Sr2CaGa2P4 [P1], +1.5% uniaxial strain along [100], other dimensions held by GLLB-SC → computed band-gap energy 2.29 eV